Computed values

With HSE12, we obtain for monoclinic Ta2Se3 (P2_1/m) a density of states within about 0.2 eV of the Fermi level of 0.288 states/eV per atom.
Calculations on the (100) surface of NdNi2P2 (I4/mmm) (3.9 Å film) with MS-PBEl yield a density of states within about 0.2 eV of the Fermi level of 0.920 states/eV per atom, a spin polarisation near the Fermi level of 62.17 % and a largest spin moment on one atom of 3.019 μB.
With r²SCAN+D3(BJ)-ATM, we obtain for the monoclinic Pd2Ca5 (0 0 1) surface (C2/c) (7.6 Å thick film) a density of states within about 0.2 eV of the Fermi level of 0.575 states/eV per atom.
Calculations on tetragonal ordered Hf0.25Zr0.75N (P4/mmm) with HSE06 yield a density of states within about 0.2 eV of the Fermi level of 0.273 states/eV per atom.
With MVS, we obtain for the L12 Rh3V (1 1 1) surface (4.3 Å thick film) a density of states within about 0.2 eV of the Fermi level of 1.277 states/eV per atom.
With PBEsol, we obtain for the orthorhombic Ba3Ge4 (1 0 0) surface (Immm) (10.6 Å thick film) a density of states within about 0.2 eV of the Fermi level of 0.402 states/eV per atom.
Calculations on the monoclinic Sn5Te6 (1 1 0) surface (C2/m) (12.4 Å thick film) with HSEsol yield a density of states within about 0.2 eV of the Fermi level of 0.383 states/eV per atom.
Calculations on the tetragonal SnCuPd (0 0 1) surface (I4/mmm) (6.8 Å thick film) with HSE06 (remark: doubtful) yield a density of states within about 0.2 eV of the Fermi level of 0.388 states/eV per atom.
With PBEsol, we obtain for the (110) surface of Pd7Au3 (C2/m) (7.6 Å film) a density of states within about 0.2 eV of the Fermi level of 1.507 states/eV per atom.
With HSE06, we obtain for a (101)-oriented film of Cu3Ag2 (around 8 Å in thickness) a density of states within about 0.2 eV of the Fermi level of 0.270 states/eV per atom.
With r2SCAN, we obtain for the tetragonal GaNiV (1 1 0) surface (I4mm) (3.8 Å thick film) a density of states within about 0.2 eV of the Fermi level of 0.984 states/eV per atom.
With HSE06, we obtain for MnCoAlB2 (Amm2) a density of states within about 0.2 eV of the Fermi level of 0.273 states/eV per atom.
Calculations on a (001)-oriented film of RhIr2 (around 11 Å in thickness) with HSE06 yield a density of states within about 0.2 eV of the Fermi level of 0.875 states/eV per atom.
Calculations on the (100) surface of HfZr2N (Cmc21) (8.0 Å film) with vdW-DF3-opt1 yield a density of states within about 0.2 eV of the Fermi level of 0.930 states/eV per atom.
Calculations on trigonal In6NiMgSr2 (P-3m1) with BEEF-vdW yield a density of states within about 0.2 eV of the Fermi level of 0.541 states/eV per atom.
Calculations on the monoclinic Al7Ga2W2 (0 1 0) surface (C2/m) (8.1 Å thick film) with HSE06 yield a density of states within about 0.2 eV of the Fermi level of 0.449 states/eV per atom.